Computed values

Task: estimate the PBEsol result for Ti3NbN4 (R-3m).
Answer: DOS near EF (about ±0.4 eV) 0.414 states/eV per atom

Q: What does SevenNet-l3i5+D3(BJ) (machine-learned potential) give for Cu2I6LiSb (#83) (remark: without LO-TO splitting)?
A: The ω_max(Γ) is 292 1/cm.

Q: What does SCAN give for AgGaOTe (R3m) (on the lattice of AgGaOSe) (remark: doubtful)?
A: The average vF is 6.942 10⁵ m/s.

Q: What does PBE give for SnGeSi6 (Cm) (-0.8% biaxial strain in the (010) plane)?
A: The calculated Eg^dir is 0.631 eV.